* Hg$_{2}$GeO$_{4}$ (#70): r2SCAN calculated Kane energy parameter of the lowest vertical band-to-band transition 0.00 eV
* Y$_{2}$ReOs$_{3}$ (#194): PBEsol ξ$_{0}$ (clean limit) 17 nm, product λ⟨ω²⟩ of EPC constant and mean square phonon frequency 215 meV², superconducting gap anisotropy on the Fermi surface 34 %, London magnetic penetration depth of the defect-free crystal 66 nm, logarithmic average phonon frequency ω$_{log}$ 12.1 meV
* Mg2PdB2 (P-6m2): r2SCAN volume per atom 12 Å³ per atom
* CaCu$_{2}$ (#191): r2SCAN E$_{f}$ -0.1 eV atom⁻¹
* HfNiIr$_{6}$ (#123): r2SCAN E$_{f}$ -0.3 eV atom⁻¹
* CaThSe$_{2}$ (#141): r2SCAN volume per atom 26 Å³ per atom
* NaSbTe$_{2}$ (#166), temperature: 300, carriers: holes, doping: 19: phonons at Γ and the response to a field (r2SCAN+rVV10) static dielectric constant used in AMSET 66.3, effective PO phonon energy ħω_PO 20 meV
* yellow-phase CsSnI3 (Pnma): r2SCAN+rVV10 crystallographic density D$_{x}$ 4.85 g/cm3, energy relative to competing phases -22 meV per atom, E$_{coh}$ per atom 2.79 eV atom⁻¹